DFT results

- MgAl2Si2C4 (P21/c): the study of doping limits (r²SCAN, against HSE06's band edges) p-type doping limit above the valence-band top 0.51 eV, n-type doping limit below the conduction-band bottom 1.77 eV, lower doping limit 0.51 eV